DFT results

| formula | symmetry | theory | remark | result |
|---|---|---|---|---|
| hexagonal CLiNaO3 | P-6 | r2SCAN | has imaginary modes | most imaginary phonon frequency -43 cm-1; highest phonon frequency 1592 cm-1; highest longitudinal phonon frequency at gamma 1592 cm-1 |
| orthorhombic O3PbZr | Pnma | r2SCAN | has imaginary modes | most imaginary phonon frequency -53 cm-1; highest phonon frequency 771 cm-1 |
| orthorhombic Ba2LaS5Sn | Cmc21 | r2SCAN+rVV10 | has imaginary modes | most imaginary phonon frequency -233 cm-1; highest phonon frequency 332 cm-1 |
| Ni3B7O13Cl | F-43c | r2SCAN+U | has imaginary modes | most imaginary phonon frequency -110 cm-1; highest phonon frequency 1300 cm-1 |
| triclinic CuF5Ni | P-1 | r2SCAN+U | has imaginary modes | most imaginary phonon frequency -47 cm-1 |
| trigonal IrLaO6Sc | P-31c | r2SCAN | has imaginary modes | most imaginary phonon frequency -12 cm-1; highest phonon frequency 725 cm-1 |
| rhombohedral As2O8Sr3 | R-3m | r2SCAN | has imaginary modes | most imaginary phonon frequency -40 cm-1; highest phonon frequency 934 cm-1; highest longitudinal phonon frequency at gamma 934 cm-1 |
| Ba5Ag2F12 | C2/m | r2SCAN | has imaginary modes | most imaginary phonon frequency -53 cm-1; highest phonon frequency 390 cm-1; highest longitudinal phonon frequency at gamma 390 cm-1 |
| Tl3ZnCl5 | I4/mcm | r2SCAN+rVV10 | has imaginary modes | most imaginary phonon frequency -29 cm-1; highest phonon frequency 313 cm-1; highest longitudinal phonon frequency at gamma 313 cm-1 |
| tetragonal Cs3F7Sn | P4/mbm | r2SCAN | has imaginary modes | most imaginary phonon frequency -20 cm-1; highest phonon frequency 585 cm-1; highest longitudinal phonon frequency at gamma 583 cm-1 |
| monoclinic AuBiSrTe3 | P21/m | r2SCAN+rVV10 | has imaginary modes | most imaginary phonon frequency -24 cm-1; highest phonon frequency 146 cm-1; highest longitudinal phonon frequency at gamma 146 cm-1 |
| orthorhombic O3SrZr | Imma | r2SCAN | has imaginary modes | most imaginary phonon frequency -69 cm-1; highest phonon frequency 800 cm-1 |
| NaReCl6 | C2/m | r2SCAN+rVV10 | has imaginary modes | most imaginary phonon frequency -35 cm-1 |
| cubic CaF6Sn | Fm-3m | r2SCAN | has imaginary modes | most imaginary phonon frequency -23 cm-1; highest phonon frequency 643 cm-1; highest longitudinal phonon frequency at gamma 643 cm-1 |
| rhombohedral AgInSe2 | R3m | r2SCAN+rVV10 | has imaginary modes | most imaginary phonon frequency -17 cm-1 |
| rhombohedral Ba2O12Pt3Ru | R-3m | r2SCAN | has imaginary modes | most imaginary phonon frequency -90 cm-1 |
| orthorhombic Ca3O7Zr2 | Cmcm | r2SCAN | has imaginary modes | most imaginary phonon frequency -143 cm-1; highest phonon frequency 787 cm-1 |
| paraelectric K2O4Se | - | r2SCAN | has imaginary modes | most imaginary phonon frequency -22 cm-1; highest phonon frequency 928 cm-1; highest longitudinal phonon frequency at gamma 928 cm-1 |
| orthorhombic BaCo4HoO7 | Cmc21 | r2SCAN+U | has imaginary modes | most imaginary phonon frequency -48 cm-1; highest phonon frequency 662 cm-1; highest longitudinal phonon frequency at gamma 655 cm-1 |
| elpasolite Cl6Cs2LaNa | Fm-3m | r2SCAN+rVV10 | has imaginary modes | most imaginary phonon frequency -31 cm-1; highest phonon frequency 296 cm-1; highest longitudinal phonon frequency at gamma 295 cm-1 |
| monoclinic Ca2O6WZn | C2/m | r2SCAN | has imaginary modes | most imaginary phonon frequency -125 cm-1; highest phonon frequency 841 cm-1 |
| tetragonal ordered HgTe0.5Se0.25S0.25 | I-42m | r2SCAN+rVV10 | has imaginary modes | most imaginary phonon frequency -14 cm-1 |
| orthorhombic Ca2Se3Sn | Immm | r2SCAN+rVV10 | has imaginary modes | most imaginary phonon frequency -15 cm-1; highest phonon frequency 246 cm-1; highest longitudinal phonon frequency at gamma 246 cm-1 |
| TlFe2Cl8 | C2/m | r2SCAN+U+rVV10 | has imaginary modes | most imaginary phonon frequency -11 cm-1; highest phonon frequency 436 cm-1; highest longitudinal phonon frequency at gamma 432 cm-1 |
| tetragonal BBa3N3 | P4/mmm | r2SCAN | has imaginary modes | most imaginary phonon frequency -129 cm-1; highest phonon frequency 1706 cm-1; highest longitudinal phonon frequency at gamma 1704 cm-1 |
| cubic Sn | Fm-3m | r2SCAN | has imaginary modes | most imaginary phonon frequency -47 cm-1; highest phonon frequency 89 cm-1 |
| orthorhombic BGaO4Sr | Pbam | r2SCAN | has imaginary modes | most imaginary phonon frequency -30 cm-1; highest phonon frequency 1367 cm-1 |
| orthorhombic LaMnO3 | Pnma | r2SCAN+U | has imaginary modes | most imaginary phonon frequency -121 cm-1 |
| Rb2KMoF6 | Fm-3m | r2SCAN+U | has imaginary modes | most imaginary phonon frequency -77 cm-1; highest phonon frequency 546 cm-1 |
| orthorhombic GeNiO3 | Pmma | r2SCAN+U | has imaginary modes | most imaginary phonon frequency -59 cm-1; highest phonon frequency 885 cm-1; highest longitudinal phonon frequency at gamma 869 cm-1 |
| tetragonal Cs3F6Tl | I4/mmm | r2SCAN | has imaginary modes | most imaginary phonon frequency -112 cm-1; highest phonon frequency 482 cm-1 |
| cubic AcN3U | Pm-3m | r2SCAN | has imaginary modes | most imaginary phonon frequency -209 cm-1; highest phonon frequency 861 cm-1; highest longitudinal phonon frequency at gamma 755 cm-1 |